Calculated properties

Formula  Symmetry  Method  ΔHf [eV atom⁻¹]
LiCaAlN2  P21/c  r2SCAN meta-GGA  -1.2